DFT results

When the N(B)-N(B) associate in h-boron nitride (P63/mmc) (at the measured lattice, charge -1, spin 1/2, about C1 symmetry, nucleus: N with 3 N at 1.40 to 1.46 Å, part of the defect, 2.74 Å from the atom with the most spin) is calculated with HSE (remark: a lower, rearranged state exists), the nitrogen-14 hyperfine interaction tensor eigenvalue closest to zero is 8.74 MHz, the intermediate-magnitude principal value of the ¹⁴N hyperfine tensor is 9.10 MHz, the ¹⁴N HFC tensor principal value of greatest magnitude is 10.2 MHz and the core polarisation term of the ¹⁴N isotropic HFCC is 0.40 MHz. We ran HSE on Ru(Al) in 2H-aluminum nitride (charge -1, spin 1, about C3v symmetry, nucleus: N with 4 Al at 1.86 to 1.89 Å, 4.8 Å from the atom with the most spin, mean of 6 alike) (remark: the ground state is unsure) and found that its nitrogen-14 hyperfine interaction tensor eigenvalue closest to zero is 0.97 MHz, its intermediate-magnitude principal value of the ¹⁴N hyperfine tensor is 0.99 MHz, its ¹⁴N HFC tensor principal value of greatest magnitude is 1.57 MHz and its core polarisation term of the ¹⁴N isotropic HFCC is -0.12 MHz.